First-principles data

Formula & Case & Theory & Remark & Result \\
\hline
a rearranged form of amorphous SiO2 with free OH, after adsorbing 5.5 HCl per nm² & 1.45 nm² cell & r2SCAN+rVV10 & a rebuilt layer, which a real surface needn't reach; from a provisional projection; one patch of a glass that a learned potential made & ICOHP(H-O), mean for added H bonded to 1 O -8.88 eV \\
fluorinated anatase TiO$_2$(001) with 4.7 terminal F per nm², after adsorption of 3.1 HF per nm² & in-plane supercell area: 1.28 nm2 & r2SCAN+rVV10 & a rebuilt layer, which a real surface needn't reach; from a provisional projection & ICOHP(H-O), mean for added H bonded to 1 O -9.15 eV; ⟨ICOBI⟩(H–O), added H, CN_O = 1 0.75 \\
amorphous HfO$_2$ with 6.7 OH/nm² after adsorption of 1.7 HCl/nm² & in-plane supercell area: 1.20 nm2 & r2SCAN+rVV10 & a rebuilt layer, which a real surface needn't reach; from a provisional projection; one patch of a glass that a learned potential made & ICOHP(H-O), mean for added H bonded to 1 O -9.02 eV; ⟨ICOBI⟩(H–O), added H, CN_O = 1 0.75 \\
hydroxylated monoclinic ZrO2(001), with 7.5 bridging OH per nm², after adsorbing 0.9 HCl per nm² & 1.07 nm² cell & r2SCAN+rVV10 & from a provisional projection & ICOHP(H-O), mean for added H bonded to 1 O -9.24 eV; ⟨ICOBI⟩(H–O), added H, CN_O = 1 0.77 \\